Calculated properties

- TiVAl$_6$ (space group No. 123): r²SCAN local magnetic moment on Ti 0.12 μ_B, local magnetic moment on V 1.81 μ_B
- ZrTiCoPd (space group No. 99): r²SCAN local magnetic moment on Ti -0.28 μ_B, local magnetic moment on Co 1.33 μ_B, local magnetic moment on Pd -0.05 μ_B
- Fe$_4$NiPd$_3$ (space group No. 12): r²SCAN local magnetic moment on Ni 0.85 μ_B
- CeGdH$_2$Br$_4$ (space group No. 187): r²SCAN+rVV10 local magnetic moment on Ce -0.92 μ_B, local magnetic moment on Gd 6.87 μ_B
- PbBi$_2$NpO$_8$ (space group No. 65): r²SCAN local magnetic moment on Pb 0.05 μ_B, local magnetic moment on Np 0.04 μ_B
- Fe$_2$Rh$_3$Pt$_3$ (space group No. 47): r²SCAN local magnetic moment on Fe 3.47 μ_B
- NaTlNpF$_6$ (space group No. 163): r²SCAN+U local magnetic moment on Np 2.58 μ_B
- RhPd$_{14}$Cu (space group No. 38): r²SCAN local magnetic moment on Rh 1.33 μ_B, local magnetic moment on Cu 0.08 μ_B
- CoRhGe (space group No. 129): r²SCAN local magnetic moment on Co 1.68 μ_B, local magnetic moment on Ge -0.03 μ_B
- Y$_2$MgRu$_3$ (space group No. 194): r²SCAN local magnetic moment on Y -0.13 μ_B, local magnetic moment on Ru 0.83 μ_B
- Sc$_2$FeCo$_3$ (space group No. 166): r²SCAN local magnetic moment on Sc -0.48 μ_B, local magnetic moment on Fe 2.60 μ_B, local magnetic moment on Co 1.53 μ_B
- Mn$_3$Rh (space group No. 139): r²SCAN local magnetic moment on Rh 0.04 μ_B